First-principles data

Within DFT-LDA, As at the Se position in a sheet of Bi2S2Se (1/7 substitution) (remark: doubtful: it includes the strain energy of another functional's geometry) is found to have a substitution energy E_sub of 1.70 eV. Ga at the Zn position (site 2 of 4) in orthorhombic Zn7BeTe8 (Amm2, orthorhombic) (1/14 substitution) was studied in r2SCAN meta-GGA, where its cell parameter a equals 8.641 Å, its lattice parameter b equals 8.588 Å, its length of lattice vector c equals 12.11 Å, its mean distance between the dopant and its 4 nearest neighbours equals 2.792 Å and its atomic volume change ΔΩ/Ω0 equals 1.115 %.